Computed values

Q: What does HSE06 give for cubic TaCo<sub>2</sub>In (Fm-3m)?
A: The density of states within about 0.2 eV of the Fermi level is 0.302 states/eV per atom, the spin polarisation near the Fermi level is -35.28 %, the shear modulus (Hill average) is 100.1 GPa, the Young's modulus (Hill average) is 247.2 GPa, the elastic constant C11 is 244.9 GPa and the elastic constant C12 is 110.9 GPa.

Task: estimate the SCAN result for cubic Au<sub>3</sub>Rh (Pm-3m) (remark: doubtful).
Answer: density of states within about 0.2 eV of the Fermi level 0.896 states/eV per atom

Task: estimate the r2SCAN result for orthorhombic NbMo<sub>2</sub> (Cmcm).
Answer: density of states within about 0.2 eV of the Fermi level 0.481 states/eV per atom

Task: estimate the rMS-RPBEl result for hexagonal MoN (molybdenum mononitride) (P6<sub>3</sub>/mmc) (-2.4% biaxial strain in the (10-10) plane).
Answer: density of states within about 0.2 eV of the Fermi level 0.360 states/eV per atom, energy relative to the unstrained cell 29.55 meV/atom and mean in-plane stress, positive in tension -19.65 GPa

Q: What does r2SCAN give for cubic Ca<sub>2</sub>AgIn (Fm-3m)?
A: The density of states within about 0.2 eV of the Fermi level is 0.607 states/eV per atom, the mean Fermi velocity is 6.853 10⁵ m/s, the Drude plasma energy (mean over directions) is 5.449 eV and the resistivity times mean free path, ρλ (mean over directions) is 12.35 10⁻¹⁶ Ω m².

Task: estimate the HSE12 result for rhombohedral ordered TaGe<sub>0.75</sub>Sn<sub>0.25</sub> (R3m).
Answer: density of states within about 0.2 eV of the Fermi level 0.505 states/eV per atom

Q: What does OFR2 give for tetragonal V<sub>7</sub>Cr (I4/mmm)?
A: The density of states within about 0.2 eV of the Fermi level is 1.589 states/eV per atom.

Task: estimate the HSE06 result for SrPtSi3 (I4mm).
Answer: density of states within about 0.2 eV of the Fermi level 0.254 states/eV per atom, shear modulus (Hill average) 63.91 GPa, Young's modulus (Hill average) 160.2 GPa, elastic constant C11 185.3 GPa, elastic constant C12 58.13 GPa and elastic constant C13 72.96 GPa